CH$_{2}$CHC(O)CHC* + O* → CHCHC(O)CHC* + OH* on Ru(0001) by r2SCAN+rVV10//rev-vdW-DF2 (remark: the same calculation in rev-vdW-DF2 missed its lab check) => activation barrier from the separately adsorbed reactants 1.83 eV